{"formula": "Mg2MoInO6", "sg": "#146", "case": "ε_biax = -1% in the (0001) plane", "xc": "MS1", "maximum spin magnetic moment on a single atom [μB]": 0.855, "energy difference ΔE with respect to the unstrained lattice [meV atom⁻¹]": 2.593, "average in-plane stress (tensile positive) [GPa]": -3.354}